First-principles data

Formula & Symmetry & Case & Functional & Result \\
\hline
InCu3Ga4O8 & Pmm2 & Si substituting for Ga (site 1 of 2), 1 in 8 & MACE-MPA-0 (machine-learned potential) & substitution energy -1.38 eV \\
Pt2NiZn & P4/mmm & Cu_Ni, 1 in every 8 substituted & r²SCAN+rVV10 & density of states within about 0.4 eV of the Fermi level 0.624 states/eV per atom; spin polarisation near the Fermi level -39.74 %; net spin moment of the cell 8.79 μB; largest spin moment on one atom 0.955 μB \\
Ta6WMo5 & C2/m & Ti_Mo (site 3 of 3), 1 in every 10 substituted & r2SCAN & substitution energy 0.42 eV \\
ScNbGe & I4/mmm & - & WC & computed band gap 0.00 eV \\